With PET-OMat-S (machine-learned potential), we obtain for CdTe (in the unit cell of HgTe) a longitudinal speed of sound in a polycrystal of 2.992 km/s, a transverse speed of sound in a polycrystal of 1.542 km/s and an elastic Debye temperature of 154.2 K. Experimentally, unstrained CdTe (sphalerite, F-43m) has a Debye temperature of 164 K (0 K). Experimentally, unstrained CdTe (zincblende, F-43m) has a longitudinal speed of sound of 3.4 km/s (300 K) and a transverse speed of sound of 1.7 km/s (300 K).
Calculations on ordered Hf0.5Ti0.5N (#123) with r²SCAN yield a density of states within about 0.2 eV of the Fermi level of 0.397 states/eV per atom and a mean Fermi velocity of 7.606 10⁵ m/s.
Calculations on Ba2NbTiO6 (#123) with GGA-PBEsol yield a density of 6.512 g/cm³, a mean distance to the nearest neighbour of 2.166 Å, a lattice constant a of 4.027 Å, a lattice constant c of 8.043 Å and a mean distance from the Nb site to its 6 nearest neighbours of 2.014 Å.
With PET-OMat-S+D3(BJ) (machine-learned potential), we obtain for Li2AsPS6 (#8) (under biaxial strain of +2% in the (100) plane) a volume of 20.4 Å³ per atom.